{"compound": "amorphous InGaZnO4 (a-InGaZnO4)", "system": "O atom (bonded to 2 In, 1 Ga and 1 Zn at 1.93 to 2.20 Å), melt-quench model no. 7, without defects", "method": "DFT-r2SCAN", "remark": "such values missed their lab check; a learned potential made the glass", "quadrupole coupling C_Q of ¹⁷O [MHz]": 2.69, "field-gradient asymmetry η": 0.26}